DFT results

HSE06 predicts that ZnCeCsS3 (Cmcm) has a mean electron mass of 0.74 m_e.

r2SCAN gives YMg2 (Pnma) a mean Bader charge (Y) of 0.93 e and a mean Bader charge (Mg) of -0.46 e.